First-principles data

We ran HSE06 on r2SCAN geometries on a Zn atom (bonded to 4 O at 1.85 to 2.07 Å) in amorphous form of InGaZnO4 (defect-free, quenched sample 4) (remark: such values missed their lab check; a learned potential made the glass) and found that its zinc-67 quadrupolar coupling C_Q is -29.4 MHz.